ordered AlP0.5Sb0.5 [P-4m2] was studied in PET-OMat-S (machine-learned potential), where its lowest ω_opt(Γ) (< 0 if imaginary) equals 95.91 cm^-1.